First-principles data

## trigonal YZrSnC (P-3m1, #164), using the ScZrSnC cell parameters
GGA-PBEsol results
DOS within ~0.2 eV of E_F: 0.353 states/eV per atom

## orthorhombic NbPd (Pmma, #51)
LDA results
DOS within ~0.2 eV of E_F: 0.928 states/eV per atom
mean Fermi velocity ⟨v_F⟩: 3.903 10⁵ m/s

## cubic V3Fe (Pm-3n, #223), -1.5% (001) biaxial strain
AM05 results
DOS within ~0.2 eV of E_F: 0.785 states/eV per atom
strain energy: 8.987 meV atom⁻¹
avg. in-plane stress (+ = tension): -7.953 GPa

## LaCd2SnGe (I4mm), on the lattice of LaAg2SnGe
HISS results
DOS within ~0.2 eV of E_F: 0.321 states/eV per atom

## hexagonal BaPtCu4 (P-6m2, #187)
SCAN results
DOS within ~0.2 eV of E_F: 0.297 states/eV per atom

## tetragonal LaPtGe3 (I4mm, #107), uniaxial ε_[001] = +3%, ε_⊥ = 0
r2SCAN+SOC results
DOS within ~0.2 eV of E_F: 0.254 states/eV per atom
strain energy: 8.616 meV atom⁻¹
uniaxial stress (tension positive): 4.403 GPa

## orthorhombic TaNb4Mo (Cmmm, #65), +2% [100] uniaxial strain
LDA results
DOS within ~0.2 eV of E_F: 1.220 states/eV per atom

## NbPtAl2 (P4/mmm), +1.5% uniaxial strain along [001], other dimensions held
MN15-L results
DOS within ~0.2 eV of E_F: 0.400 states/eV per atom
mean Fermi velocity ⟨v_F⟩: 4.876 10⁵ m/s

## tetragonal ScB4N5 (I-4m2, #119)
GGA-PBEsol results
DOS within ~0.2 eV of E_F: 0.215 states/eV per atom

## cubic BaHg (Pm-3m, #221)
LDA results
DOS within ~0.2 eV of E_F: 0.656 states/eV per atom
mean Fermi velocity ⟨v_F⟩: 7.114 10⁵ m/s

## trigonal BaLaAu2Sn2 (P-3m1, #164)
GGA-PBEsol results
DOS within ~0.2 eV of E_F: 0.436 states/eV per atom
Hill shear modulus: 29.37 GPa
VRH Young's modulus: 75.05 GPa
single-crystal elastic constant C11: 127.3 GPa
single-crystal elastic constant C12: 39.11 GPa
single-crystal elastic constant C13: 37.87 GPa

## InTe (Fm-3m), -1% uniaxial strain along [111]
N12 results
DOS within ~0.2 eV of E_F: 0.485 states/eV per atom
mean Fermi velocity ⟨v_F⟩: 9.549 10⁵ m/s
strain energy: 0.407 meV atom⁻¹
uniaxial stress (tension positive): -0.378 GPa